Calculated properties

Crystal, System, Method, Remark, Result
a-In-Ga-O (cation ratio In:Ga = 3:1), "O atom (bonded to 2 In and 1 Ga at 1.93 to 2.07 Å), defect-free, melt-quenched sample 5", HSE06 on r2SCAN geometries, such values missed their lab check; a learned potential made the glass, nuclear quadrupole coupling constant C_Q of ¹⁷O 3.90 MHz
a-Ga-Zn-O (cation ratio Ga:Zn = 1:5), "O atom (neighbours Zn at 1.97 Å (which has 3 O), Zn at 1.98 Å (4 O), Zn at 1.98 Å (3 O), Zn at 1.98 Å (4 O); 2.65 Å from the defect) at an O vacancy (charge 0; the missing O was bonded to 4 Zn; nearest metals Zn at 1.5 Å, Zn at 1.8 Å, Zn at 1.9 Å, Zn at 2.5 Å and Zn at 3.3 Å)", r2SCAN, such values missed their lab check; a learned potential made the glass, nuclear quadrupole coupling constant C_Q of ¹⁷O -3.72 MHz; electric field gradient asymmetry parameter 0.72